stannic sulfide (SnS2) in R-3m, no. 166 / r²SCAN+D3(BJ) / average volume per atom: 23.0 A^3/atom
KCr3S5 in C2/m, no. 12 / optB88-vdW (remark: not the ground state) / largest on-site spin moment: 2.952 μ_B